When ordered GaScSe1.5Te1.5 [P2/m, No. 10] is calculated with LDA, the density of states within about 0.2 eV of the Fermi level is 0.240 states/eV per atom.
When L12 AuCu3 [Pm-3m] is calculated with r2SCAN, the density of states within about 0.2 eV of the Fermi level is 0.287 states/eV per atom and the mean Fermi velocity is 9.060 10⁵ m/s.
When SrPt4Sn [F-43m, No. 216] (on the lattice of SrAu4Sn) is calculated with LDA, the density of states within about 0.2 eV of the Fermi level is 0.609 states/eV per atom.
When La4Pb2O [I4/mmm, No. 139] (-3.6% uniaxial strain along [100], other dimensions held) is calculated with MGGAC, the density of states within about 0.2 eV of the Fermi level is 1.098 states/eV per atom.